rhombohedral tungsten disulfide, two-dimensional structure, 1L by HSE06+D3(BJ) (remark: doubtful: it includes the strain energy of another functional's geometry) -> enthalpy of formation -0.84 eV per atom
CoGa2Al6 (space group Immm, No. 71) by LDA (remark: doubtful: it includes the strain energy of another functional's geometry) -> enthalpy of formation -0.19 eV per atom
Nb4Ni3PtSi8 (space group I-42m, No. 121) by SOGGA -> enthalpy of formation -0.72 eV per atom
PdNi5 (space group P-62m) by PBEsol -> enthalpy of formation 0.06 eV per atom
LaCo4B4 (space group P42/n, No. 86) by HSE06 (remark: doubtful: it includes the strain energy of another functional's geometry) -> enthalpy of formation -0.15 eV per atom
TaNb2Co9 (space group R-3m, No. 166) by PBEsol -> enthalpy of formation -0.24 eV per atom
CrMn3Ni2 (space group Amm2) by r²SCAN (remark: doubtful: it includes the strain energy of another functional's geometry) -> enthalpy of formation 0.39 eV per atom
PdPt5Ge3 (space group Amm2, No. 38) by r²SCAN -> enthalpy of formation -0.41 eV per atom
Ta5Nb4Pt (space group P4/mmm, No. 123) by r²SCAN -> enthalpy of formation -0.15 eV per atom
6H-barium titanate by optB86b-vdW (remark: doubtful: it includes the strain energy of another functional's geometry) -> enthalpy of formation -3.40 eV per atom [observed: BaTiO3 (P4mm): formation enthalpy = -1653 kJ/mol (298 K)]
LaVO4 (lanthanum vanadate) (space group P4/nbm, No. 125) by MS-B86bl (remark: doubtful: it includes the strain energy of another functional's geometry) -> enthalpy of formation -2.85 eV per atom
Pd7SnP2Te2 (space group I4/mmm) by r²SCAN -> enthalpy of formation -0.46 eV per atom
Ta4GaSe4S4 (space group F-43m) by r2SCAN+SOC -> enthalpy of formation -1.05 eV per atom
ordered In0.5Ga0.5Se (space group Pmma, No. 51), two-dimensional structure, 1L by r2SCAN+D3(BJ) -> enthalpy of formation -0.60 eV per atom
InB3N4 (space group P3m1) by MACE-MPA-0 (machine-learned potential) (remark: doubtful: it relaxed to a cell whose proportions differ from the given one's by over 8%) -> enthalpy of formation -0.39 eV per atom
Ca2ZrSnS6 (space group P21/c, No. 14) by PBEsol -> enthalpy of formation -1.42 eV per atom
BaScAu (space group P4/nmm, No. 129) by rev-vdW-DF2 (remark: doubtful: it includes the strain energy of another functional's geometry) -> enthalpy of formation -0.56 eV per atom
Sc3Rh2Ag (space group P4/mmm, No. 123) by BEEF-vdW (remark: doubtful: it includes the strain energy of another functional's geometry) -> enthalpy of formation -0.76 eV per atom
ordered Re3Fe3Al1.5Ga0.5 (space group Fmm2, No. 42) by r²SCAN -> enthalpy of formation 0.00 eV per atom
ordered Mg0.25Hg0.25Zn0.5Se0.5S0.5 (space group Cm, No. 8) by PBEsol+D3(BJ) (remark: doubtful: it includes the strain energy of another functional's geometry) -> enthalpy of formation -0.70 eV per atom
Ba4Sr8Mg3In (space group I4mm, No. 107) by r²SCAN -> enthalpy of formation -0.09 eV per atom
KSnFBr2 (space group P21/m) by SCAN (remark: doubtful: it includes the strain energy of another functional's geometry) -> enthalpy of formation -1.86 eV per atom
NbAu4Ag (space group P4/mmm, No. 123) by r²SCAN -> enthalpy of formation -0.11 eV per atom
MnRhCl6 (space group C2, No. 5) by r²SCAN (remark: doubtful: it includes the strain energy of another functional's geometry) -> enthalpy of formation -1.08 eV per atom
MgRh2Bi4 (space group R-3m) by r²SCAN -> enthalpy of formation -0.21 eV per atom
ordered Ga0.875Al0.125P0.5As0.5 (space group R3m, No. 160) by HSE06 (remark: doubtful: it includes the strain energy of another functional's geometry) -> enthalpy of formation -0.50 eV per atom
WMo2S4Te2 (space group Cm, No. 8) by rVV10 -> enthalpy of formation -0.66 eV per atom
ZrNb3N4 (space group P-6m2, No. 187) by PBEsol -> enthalpy of formation -1.45 eV per atom
AgIBr2 (space group C2/m) by LDA (remark: doubtful: it includes the strain energy of another functional's geometry) -> enthalpy of formation -0.47 eV per atom
PdTi2Ge2 (space group P4/mbm, No. 127) by LDA (remark: doubtful: it includes the strain energy of another functional's geometry) -> enthalpy of formation -0.68 eV per atom
RbInP (space group C2/m) by PBEsol -> enthalpy of formation -0.38 eV per atom
AlSnS2 (space group I4/mcm, No. 140) by PBEsol -> enthalpy of formation -0.73 eV per atom